At the r2SCAN-D4//ωB97X-D3(BJ) level, the reaction IrF(CO)3(g) → IrF(CO)2(g) + CO(g) (remark: not checked against measurements) shows a bond strength (BDE, 0 K) of 1.49 eV.

At the HISS level, a vacancy–As defect pair (V_O–As_Si) in quartz (silica) [P3221, no. 154] (overall spin moment 0 μB when the defect charge is +1, 1 μB when it is 0, metastable arrangement when it is 0) (remark: such values missed their lab check) shows an E_rel (q = +1, from the q = 0 geometry) of 3.12 eV.

At the RPBE//rev-vdW-DF2 level, AlH3(N(CH3)3) adsorbed on Mo(110) precovered with 10.7 F per nm² (simulation cell of 1.12 nm² in the surface plane) (remark: the same calculation in rev-vdW-DF2 missed its lab check on clean surfaces; the layer rearranges into a higher form than its reference, and a lower one may exist; an adsorbed state may be short-lived; it may split as it lands; the layer has a lower arrangement that the search missed) shows an E_ads (negative if bound) of -2.22 eV and a shift in adsorption energy vs. the clean surface (positive if weaker) of 0.38 eV.

According to r2SCAN ΔSCF on r2SCAN+rVV10 geometries, a Si atom (bonded to 4 O) of intact adsorbed Si(OEt)4 on Ru(0001), with a quarter layer of O in hcp hollows (2×2) (coverage 0.99 per nm²) (remark: not checked against measurements; the hole is probably overscreened in this small cell) has a core-level Si 2p3/2 binding-energy shift (relative to Si bonded to 4 O in gaseous Si(OEt)4, after adding the adsorbate-free surface's work function) of 0.60 eV and a final-state (screening) part of the Si 2p3/2 shift (relative to Si bonded to 4 O in gaseous Si(OEt)4, after adding the adsorbate-free surface's work function) of -1.57 eV.

According to r2SCAN+rVV10, a Zr atom (in C4H13N2OZr; bonded to 2 N and O, and to 2 O of the surface) of the adsorbed product of the step O-Zr(NMe2)3* + H2O → O-Zr(NMe2)2(OH)* + HNMe2 (earlier: Zr(NMe2)4 binds at O-H and loses NMe2 as HNMe2) on monoclinic ZrO2(-111) hydroxylated to 4.5 bridged OH groups/nm² (coverage = 0.75/nm2) (remark: the product may have lower forms) has a smallest bond length d(Zr–N) of 2.08 Å, a maximum Zr–N bond length of 2.19 Å, a bonded Zr–O distance of 2.12 Å, a length of the shortest bond from zirconium to surface oxygen of 1.90 Å, a maximum Zr–O bond distance to the substrate of 2.20 Å and a height above the topmost non-hydrogen atom of the adsorbate-free surface of 1.2 Å.

At the a collision-limit estimate on ωB97M-V//PBE0-D3(BJ) level, the gas-phase reaction Rh(allyl)3 → Rh(allyl)2 + allyl (remark: not checked against measurements; unsure, as CCSD(T) disagrees) shows a log10 of an upper bound on the high-pressure rate constant in s⁻¹ at 200 °C of -2.6, a log10 of an upper bound on the high-pressure rate constant in s⁻¹ at 300 °C of 1.3 and a log10 of an upper bound on the high-pressure rate constant in s⁻¹ at 400 °C of 4.0.

At the scalar-relativistic Hartree-Fock level, a two-atom system of uncharged Cr and Pt in free space (lowest electronic state found, head-on collision, vs. center-of-mass energy) (remark: not checked against measurements; lacks spin-orbit coupling, which matters here) shows a turning-point distance for a collision energy of 3 eV of 1.893 Å, a turning-point distance for a collision energy of 10 eV of 1.623 Å, a turning-point distance for a collision energy of 30 eV of 1.357 Å and a turning-point distance for a collision energy of 100 eV of 1.084 Å.

According to BEEF-vdW on rescaled rev-vdW-DF2 geometries, As substituting for one Sc atom at a depth of 4.9 Å in Al/Sc-terminated Al3Sc(111) (structural relaxation displaces arsenic from the site) (remark: the same calculation in rev-vdW-DF2 missed its lab check on pure metals) has a substitution energy of As for Sc (As referenced to gas-phase AsH3 minus 3/2 H2, Sc to solid Sc) of 2.34 eV.

According to r²SCAN, an In atom (bonded to 6 O at 2.08 to 2.36 Å) in amorphous In-Ga-Zn oxide (In:Ga:Zn = 3:1:2) (defect-free, quenched sample 5) (remark: such values missed their lab check, which had only other elements; a learned potential made the glass) has a ¹¹⁵In C_Q of -163 MHz and an electric-field-gradient (EFG) asymmetry η of 0.47.

According to GGA-PBEsol, single-layer GeS with the SnS-type structure (zigzag lattice constant changed by +2%, armchair unchanged, internal coordinates relaxed from a polar input structure) (remark: not checked against measurements) has a σAC (2D stress along armchair, positive for tension) of 0.51 N/m and a zigzag component of the 2D stress (tension taken as positive) of 1.04 N/m.

At the HSE06 on r2SCAN+rVV10 geometries level, cubic zinc-blende AlN with Hf substituted on 6.25% of the cation sites and 2.08% of the cation sites left vacant for charge compensation (fully relaxed, single Al44Hf3N48 SQS) (remark: not checked against measurements) shows an energy difference from the wurtzite phase, E − E_wurtzite of 68.0 meV per formula unit.

At the HSE06 ΔSCF on r2SCAN geometries level, a Ga atom (with a share of the trapped electrons; neighbours O at 1.90, 1.90, 2.00 and 2.16 Å; nearest metal In at 2.65 Å; 3.3 Å from the defect) at interstitial H (charge -1; as a hydroxyl; nearest metals Ga at 2.5 Å, Ga at 2.5 Å, Ga at 2.5 Å, In at 2.5 Å and Ga at 3.1 Å) in amorphous InGaO_x (In/Ga = 1/1) (remark: not checked against measurements; a learned potential made the glass; metals trap two of the electrons, and in HSE06 such forms are almost never as stable as charge +1; includes a lasting rearrangement of the glass; without the cell's charged background, about 0.2 eV higher per unit of positive charge) shows a Ga 2p core-level binding energy shift relative to the Ga average in the defect-free film of -0.37 eV.

According to r2SCAN+rVV10 on r2SCAN geometries, one impact of a neutral 25 eV Ar atom on rearranged a-Si3N4 slab with NH2 and NH species (incident along the normal, aimed at a point 0.1 Å from the highest Si atom, on a line that passes 0.60 Å from H 0.7 Å above the top and 0.66 Å from N at the top, slab at 0 K) (remark: not checked against measurements; a longer run might end differently; one trajectory, not a mean; a learned potential made the glass) has a total-energy difference, final state (relaxed slab, departed species at rest) minus initial state (undisturbed slab, free projectile) of 3.41 eV.

At the ωB97M-V//r2SCAN+rVV10 level, the reaction Zr* + 4 F* + HCOOH(g) → Zr vacancy + ZrF3(HCOO)(g) + HF(g) at a top Zr atom (originally bonded to 6 F) on ZrF4 (β polymorph), (100) surface (lateral cell area of 1.54 nm²) (remark: r2SCAN+rVV10 missed its lab check on which materials etch) shows an overall ΔE per removed atom of 3.70 eV.

According to HSE, B at the O position (B_O) in ferroelectric lithium niobate [R3c, no. 161] (remark: the host's gap is unsure) has a (3+/2+) triple donor level above the valence band of 4.40 eV, a (3+/2+) triple donor level below the conduction band of 0.83 eV, a (2+/1-) transition level above the valence band of 4.48 eV, a (2+/1-) transition level below the conduction band of 0.75 eV, a (1-/3-) transition level above the valence band of 4.75 eV and a (1-/3-) transition level below the conduction band of 0.48 eV.

At the r2SCAN with semicore states level, a Zn atom (bonded to 4 O at 1.89 to 2.04 Å) in amorphous multicomponent oxide with In, Ga and Zn cations in a mole ratio of 4:2:3 (melt-quench model no. 1, without defects) (remark: such values missed their lab check; a learned potential made the glass) shows a ⁶⁷Zn NMR quadrupolar coupling parameter C_Q of 19.4 MHz.

According to r²SCAN, wurtzite ZnO with Mg on 25% of the cation sites, with the dopants confined to every second basal plane (stress-free, Zn36Mg12O48 cell, single domain) (remark: not checked against measurements) has an elastic constant C11 of 208 GPa, an elastic constant C12 of 122 GPa, an elastic constant C13 of 107 GPa, an elastic constant C33 of 203 GPa and an elastic constant C44 of 42 GPa.

At the optB88-vdW//rev-vdW-DF2 level, the CH3NCHC adsorbate on the Co/Si-terminated CoSi(100) facet (remark: the same calculation in rev-vdW-DF2 missed its lab check) shows a formation energy referenced to gas-phase CH4, NH3 and H2 of 2.88 eV.

According to HSE, S-substitutional Si in freestanding ML 1T-SnS2 (remark: the same atoms are lower as another defect; such sites, shapes and spins missed their lab check) has a total spin magnetisation (q = +2) of 0.0 μB, a shortest Si–S interatomic distance at charge +2 of 2.17 Å, a Bader (QTAIM) charge of the Si atom, q = +2 of 1.20 e, a total spin magnetisation (q = +1) of 1 μB, a shortest Si–S interatomic distance at charge +1 of 2.16 Å and a Bader (QTAIM) charge of the Si atom, q = +1 of 1.22 e.

At the transition-state theory on RPBE//r2SCAN+rVV10 level, the reaction NH3(g) → NH2* + H* (dissociative adsorption) at two neighbouring atoms of a step's edge (bare C and bare C) on otherwise H-terminated 4H-SiC(0001) with bilayer steps (2.62 nm² slab cell) (remark: r2SCAN+rVV10 missed its lab check on barriers; a spin crossing wasn't calculated) shows a log10 of the number of barrier crossings per second per free site from the gas at 1 Torr, 1100 °C of 2.9, a log10 of the number of barrier crossings per second per free site from the gas at 1 Torr, 1350 °C of 2.7 and a log10 of the number of barrier crossings per second per free site from the gas at 1 Torr, 1600 °C of 2.6.

At the GGA-PBEsol level, the step edge parallel to [001] between (110) terraces of copper [Fm-3m, no. 225] (single-layer height, without reconstruction) (remark: the same calculation in r2SCAN+rVV10 missed its lab check) shows a step formation energy β per unit length extrapolated to infinite terrace width from 3.8–13.9 Å wide terraces of 44.6 meV/Å.

According to LAK on r2SCAN geometries, a Ga atom (bonded to 4 O; 3.77 Å from the defect) at an O vacancy (charge +2; the missing O was bonded to 1 Ga and 3 Zn; nearest metals Zn at 2.0 Å, Zn at 2.3 Å, Zn at 2.5 Å, Ga at 3.2 Å and Ga at 3.2 Å) in amorphous GaZnO_x (Ga/Zn = 1/1) (remark: such values missed their lab check; a learned potential made the glass; includes a lasting rearrangement of the glass) has a quadrupole interaction constant C_Q of the ⁷¹Ga nucleus of -25.4 MHz.

At the r2SCAN on r2SCAN+rVV10 geometries level, intact adsorbed acetone on pristine tungsten (110) substrate (coverage = 0.88/nm2) shows a work function with the adsorbate present of 4.28 eV.

At the r2SCAN with semicore states level, an O atom (bonded to 3 In at 2.05 to 2.13 Å) in low-density non-crystalline InGaZnO4 (mass density 5.24 g/cm³) (melt-quench model no. 8, without defects) (remark: such values missed their lab check; a learned potential made the glass) shows a ¹⁷O quadrupolar coupling constant C_Q of 5.65 MHz.